Simulation summary

At the HSE06 level, Mo2Mn3Co (R-3m, rhombohedral) shows a density of states within about 0.4 eV of the Fermi level of 0.698 states/eV per atom, a shear modulus (Hill average) of 112.6 GPa, a Young's modulus (Hill average) of 301.8 GPa, an elastic constant C11 of 535.7 GPa, an elastic constant C12 of 252.4 GPa and an elastic constant C13 of 197.2 GPa.
According to PBEsol, HfTi4C5 (I4/mmm, tetragonal) has a density of states within about 0.4 eV of the Fermi level of 0.162 states/eV per atom.
According to mTASK, Cu substituting for Ni in La5Ni2Al (Fmmm) (1 in 8) has a density of states within about 0.4 eV of the Fermi level of 0.818 states/eV per atom.
At the MS-PBEl level, Ta3WS6Te2 (P1, triclinic) shows a density of states within about 0.4 eV of the Fermi level of 0.492 states/eV per atom.
According to HSE06, TaNb7N8 (P-6m2, hexagonal) has a density of states within about 0.4 eV of the Fermi level of 0.137 states/eV per atom and an energy of mixing from NbN and TaN in the P63/mmc structure of -2.422 meV/atom.
According to HSE06, CoPt2Ni4 (P-1, triclinic) has a density of states within about 0.4 eV of the Fermi level of 0.267 states/eV per atom, a spin polarisation near the Fermi level of -9.51 % and a largest spin moment on one atom of 2.177 μB.
At the PBEsol level, Mn4ZrTiSe8 (P-1, triclinic) shows a density of states within about 0.4 eV of the Fermi level of 0.650 states/eV per atom, a spin polarisation near the Fermi level of -0.26 %, a largest spin moment on one atom of 3.388 μB and an energy of mixing from Mn2TiSe4 and Mn2ZrSe4 in the C2/m structure of 6.198 meV/atom.
At the LDA level, a neutral Te-on-Sb antisite in Y2SbTe (R-3m) (28-atom cell) shows a density of states within about 0.4 eV of the Fermi level of 0.424 states/eV per atom.
At the PBEsol level, Cu2NiIn (P4/nmm, tetragonal) shows a density of states within about 0.4 eV of the Fermi level of 0.425 states/eV per atom.
According to r2SCAN, a carbon substitutional on boron in Mn2B (I4/mcm, tetragonal) (substitution level 1/8) has a density of states within about 0.4 eV of the Fermi level of 0.980 states/eV per atom.
At the TM level, an iron substitutional on ruthenium in Ru2GeSi (Fm-3m, cubic) (substitution level 1/16) shows a density of states within about 0.4 eV of the Fermi level of 0.201 states/eV per atom.
According to PBEsol, Ta9Zn2Pd25 (C2) (far pair) has a density of states within about 0.4 eV of the Fermi level of 0.445 states/eV per atom and an interaction energy of the pair (negative for attraction) of 0.423 eV.